compound	symmetry	method	result
triclinic Hf7TiO16	P1	Boltzmann equation in the hybrid HSE06	share of the lattice thermal conductivity that is tunnelling between modes at 300 K by the Boltzmann equation in HSE06 18.30 %; ratio of the lattice thermal conductivity in HSE06 at 300 K in the best direction to that in the worst 1.4; lattice thermal conductivity in HSE06 at 300 K in the worst direction 2.98 W/(m K); mean width of the phonons, as a share of their frequency, in HSE06 at 300 K 2.5 %; mean lattice thermal conductivity at 300 K by the Boltzmann equation in HSE06 3.51 W/(m K)
triclinic BaLaY3Si3O13	P-1	Boltzmann equation in the hybrid HSE06	share of the lattice thermal conductivity that is tunnelling between modes at 300 K by the Boltzmann equation in HSE06 26.43 %; ratio of the best direction's lattice thermal conductivity to the worst's at 300 K by the Boltzmann equation in HSE06 1.25; lattice thermal conductivity in its worst direction at 300 K by the Boltzmann equation in HSE06 1.61 W/(m K); mean width of the phonons, as a share of their frequency, in HSE06 at 300 K 2.7 %; mean lattice thermal conductivity at 300 K by the Boltzmann equation in HSE06 1.85 W/(m K)
orthorhombic CaRuO4	Pbcn	Boltzmann equation in the hybrid HSE06	share of the lattice thermal conductivity that is tunnelling between modes at 300 K by the Boltzmann equation in HSE06 17.14 %; mean width of the phonons, as a share of their frequency, at 300 K by the Boltzmann equation in HSE06 3.59 %
NaAuO2	Cmcm	Boltzmann equation in the hybrid HSE06	share of the lattice thermal conductivity that is tunnelling between modes at 300 K by the Boltzmann equation in HSE06 1.69 %; ratio of the lattice thermal conductivity in HSE06 at 300 K in the best direction to that in the worst 14.6; lattice thermal conductivity in HSE06 at 300 K in the worst direction 2.37 W/(m K); mean width of the phonons, as a share of their frequency, in HSE06 at 300 K 2.7 %; mean lattice thermal conductivity at 300 K by the Boltzmann equation in HSE06 13.30 W/(m K)
Sc4Zr3O12	P-1	Boltzmann equation in the hybrid HSE06	share of the lattice thermal conductivity that is tunnelling between modes at 300 K by the Boltzmann equation in HSE06 28.76 %; ratio of the best direction's lattice thermal conductivity to the worst's at 300 K by the Boltzmann equation in HSE06 1.29; lattice thermal conductivity in HSE06 at 300 K in the worst direction 3.10 W/(m K); mean width of the phonons, as a share of their frequency, at 300 K by the Boltzmann equation in HSE06 3.54 %; mean lattice thermal conductivity at 300 K by the Boltzmann equation in HSE06 3.45 W/(m K)
tetragonal Be2SeS	P-4m2	Boltzmann equation in the hybrid HSE06	share of the lattice thermal conductivity that is tunnelling between modes at 300 K by the Boltzmann equation in HSE06 0.08 %; ratio of the best direction's lattice thermal conductivity to the worst's at 300 K by the Boltzmann equation in HSE06 1.39; lattice thermal conductivity in its worst direction at 300 K by the Boltzmann equation in HSE06 66.74 W/(m K); mean width of the phonons, as a share of their frequency, at 300 K by the Boltzmann equation in HSE06 0.24 %; mean lattice thermal conductivity in HSE06 at 300 K 84.0 W/(m K)
trigonal Co4Cr2O9	P321	Boltzmann equation in the hybrid HSE06	share of the lattice thermal conductivity that is tunnelling between modes at 300 K by the Boltzmann equation in HSE06 1.16 %; mean width of the phonons, as a share of their frequency, at 300 K by the Boltzmann equation in HSE06 0.35 %
V2O3F	Cmcm	Boltzmann equation in the hybrid HSE06	share of the lattice thermal conductivity that is tunnelling between modes at 300 K by the Boltzmann equation in HSE06 3.54 %; mean width of the phonons, as a share of their frequency, in HSE06 at 300 K 1.0 %
M-LiTa3O8	-	Boltzmann equation in the hybrid HSE06	share of the lattice thermal conductivity that is tunnelling between modes at 300 K by the Boltzmann equation in HSE06 19.56 %; ratio of the best direction's lattice thermal conductivity to the worst's at 300 K by the Boltzmann equation in HSE06 1.36; lattice thermal conductivity in its worst direction at 300 K by the Boltzmann equation in HSE06 2.52 W/(m K); mean width of the phonons, as a share of their frequency, at 300 K by the Boltzmann equation in HSE06 4.15 %; mean lattice thermal conductivity in HSE06 at 300 K 2.8 W/(m K)
orthorhombic CaNb2O6	Pbcn	Boltzmann equation in the hybrid HSE06	share of the lattice thermal conductivity that is tunnelling between modes at 300 K by the Boltzmann equation in HSE06 15.31 %; ratio of the best direction's lattice thermal conductivity to the worst's at 300 K by the Boltzmann equation in HSE06 1.95; lattice thermal conductivity in its worst direction at 300 K by the Boltzmann equation in HSE06 2.86 W/(m K); mean width of the phonons, as a share of their frequency, in HSE06 at 300 K 2.1 %; mean lattice thermal conductivity at 300 K by the Boltzmann equation in HSE06 3.79 W/(m K)
orthorhombic SrV2O5	Pmmn	Boltzmann equation in the hybrid HSE06	share of the lattice thermal conductivity that is tunnelling between modes at 300 K by the Boltzmann equation in HSE06 4.18 %; mean width of the phonons, as a share of their frequency, in HSE06 at 300 K 1.7 %
orthorhombic In2HfO5	Pnma	Boltzmann equation in the hybrid HSE06	share of the lattice thermal conductivity that is tunnelling between modes at 300 K by the Boltzmann equation in HSE06 27.73 %; ratio of the best direction's lattice thermal conductivity to the worst's at 300 K by the Boltzmann equation in HSE06 1.41; lattice thermal conductivity in HSE06 at 300 K in the worst direction 2.10 W/(m K); mean width of the phonons, as a share of their frequency, at 300 K by the Boltzmann equation in HSE06 6.06 %; mean lattice thermal conductivity at 300 K by the Boltzmann equation in HSE06 2.55 W/(m K)
LiPtAsO5	P-1	Boltzmann equation in the hybrid HSE06	share of the lattice thermal conductivity that is tunnelling between modes at 300 K by the Boltzmann equation in HSE06 2.19 %; mean width of the phonons, as a share of their frequency, in HSE06 at 300 K 1.1 %
Cs3KHf2O6	Pmc21	Boltzmann equation in the hybrid HSE06	share of the lattice thermal conductivity that is tunnelling between modes at 300 K by the Boltzmann equation in HSE06 33.00 %; ratio of the best direction's lattice thermal conductivity to the worst's at 300 K by the Boltzmann equation in HSE06 3.52; lattice thermal conductivity in its worst direction at 300 K by the Boltzmann equation in HSE06 0.42 W/(m K); mean width of the phonons, as a share of their frequency, at 300 K by the Boltzmann equation in HSE06 6.80 %; mean lattice thermal conductivity in HSE06 at 300 K 0.82 W/(m K)
monoclinic YCu2O4	C2/c	Boltzmann equation in the hybrid HSE06	share of the lattice thermal conductivity that is tunnelling between modes at 300 K by the Boltzmann equation in HSE06 2.26 %; mean width of the phonons, as a share of their frequency, at 300 K by the Boltzmann equation in HSE06 1.02 %
SnGeSi4	P2/m	Boltzmann equation in the hybrid HSE06	share of the lattice thermal conductivity that is tunnelling between modes at 300 K by the Boltzmann equation in HSE06 1.01 %; ratio of the lattice thermal conductivity in HSE06 at 300 K in the best direction to that in the worst 2.9; lattice thermal conductivity in HSE06 at 300 K in the worst direction 10.02 W/(m K); mean width of the phonons, as a share of their frequency, in HSE06 at 300 K 0.4 %; mean lattice thermal conductivity at 300 K by the Boltzmann equation in HSE06 19.82 W/(m K)
ZnAlON	Pna21	Boltzmann equation in the hybrid HSE06	share of the lattice thermal conductivity that is tunnelling between modes at 300 K by the Boltzmann equation in HSE06 1.52 %; ratio of the best direction's lattice thermal conductivity to the worst's at 300 K by the Boltzmann equation in HSE06 1.31; lattice thermal conductivity in its worst direction at 300 K by the Boltzmann equation in HSE06 15.03 W/(m K); mean width of the phonons, as a share of their frequency, at 300 K by the Boltzmann equation in HSE06 1.32 %; mean lattice thermal conductivity at 300 K by the Boltzmann equation in HSE06 16.84 W/(m K); mean lattice thermal conductivity in HSE06 at 300 K in grains of 20 nm 3.3 W/(m K)
orthorhombic BaNiO3	Pnma	Boltzmann equation in the hybrid HSE06	share of the lattice thermal conductivity that is tunnelling between modes at 300 K by the Boltzmann equation in HSE06 4.12 %; ratio of the lattice thermal conductivity in HSE06 at 300 K in the best direction to that in the worst 14.1; lattice thermal conductivity in HSE06 at 300 K in the worst direction 2.76 W/(m K); mean width of the phonons, as a share of their frequency, in HSE06 at 300 K 1.3 %; mean lattice thermal conductivity at 300 K by the Boltzmann equation in HSE06 14.89 W/(m K)
orthorhombic Ca2SnO4	Pbam	Boltzmann equation in the hybrid HSE06	share of the lattice thermal conductivity that is tunnelling between modes at 300 K by the Boltzmann equation in HSE06 4.00 %; ratio of the best direction's lattice thermal conductivity to the worst's at 300 K by the Boltzmann equation in HSE06 1.99; lattice thermal conductivity in its worst direction at 300 K by the Boltzmann equation in HSE06 7.97 W/(m K); mean width of the phonons, as a share of their frequency, in HSE06 at 300 K 1.6 %; mean lattice thermal conductivity in HSE06 at 300 K 10.68 W/(m K)
orthorhombic MgSn2O3	Pnma	Boltzmann equation in the hybrid HSE06	share of the lattice thermal conductivity that is tunnelling between modes at 300 K by the Boltzmann equation in HSE06 18.73 %; ratio of the best direction's lattice thermal conductivity to the worst's at 300 K by the Boltzmann equation in HSE06 2.18; lattice thermal conductivity in its worst direction at 300 K by the Boltzmann equation in HSE06 1.63 W/(m K); mean width of the phonons, as a share of their frequency, at 300 K by the Boltzmann equation in HSE06 4.58 %; mean lattice thermal conductivity in HSE06 at 300 K 2.3 W/(m K)
orthorhombic InAl4N5	Pna21	Boltzmann equation in the hybrid HSE06	share of the lattice thermal conductivity that is tunnelling between modes at 300 K by the Boltzmann equation in HSE06 1.00 %; mean width of the phonons, as a share of their frequency, at 300 K by the Boltzmann equation in HSE06 0.30 %; mean lattice thermal conductivity at 300 K by the Boltzmann equation in HSE06 64.12 W/(m K); mean lattice thermal conductivity in HSE06 at 300 K in grains of 20 nm 7.5 W/(m K)
monoclinic Mg2Si5N8	Cc	Boltzmann equation in the hybrid HSE06	share of the lattice thermal conductivity that is tunnelling between modes at 300 K by the Boltzmann equation in HSE06 7.11 %; ratio of the best direction's lattice thermal conductivity to the worst's at 300 K by the Boltzmann equation in HSE06 1.75; lattice thermal conductivity in its worst direction at 300 K by the Boltzmann equation in HSE06 7.87 W/(m K); mean width of the phonons, as a share of their frequency, at 300 K by the Boltzmann equation in HSE06 1.24 %; mean lattice thermal conductivity in HSE06 at 300 K 10.7 W/(m K)
monoclinic BaLa4Si3O13	P21/m	Boltzmann equation in the hybrid HSE06	share of the lattice thermal conductivity that is tunnelling between modes at 300 K by the Boltzmann equation in HSE06 32.83 %; ratio of the best direction's lattice thermal conductivity to the worst's at 300 K by the Boltzmann equation in HSE06 1.17; lattice thermal conductivity in its worst direction at 300 K by the Boltzmann equation in HSE06 1.37 W/(m K); mean width of the phonons, as a share of their frequency, in HSE06 at 300 K 4.6 %; mean lattice thermal conductivity at 300 K by the Boltzmann equation in HSE06 1.51 W/(m K)
monoclinic HfSnO4	Pc	Boltzmann equation in the hybrid HSE06	share of the lattice thermal conductivity that is tunnelling between modes at 300 K by the Boltzmann equation in HSE06 4.30 %; ratio of the best direction's lattice thermal conductivity to the worst's at 300 K by the Boltzmann equation in HSE06 1.72; lattice thermal conductivity in its worst direction at 300 K by the Boltzmann equation in HSE06 4.96 W/(m K); mean width of the phonons, as a share of their frequency, at 300 K by the Boltzmann equation in HSE06 1.57 %; mean lattice thermal conductivity at 300 K by the Boltzmann equation in HSE06 7.05 W/(m K); mean lattice thermal conductivity in HSE06 at 300 K in grains of 20 nm 3.1 W/(m K)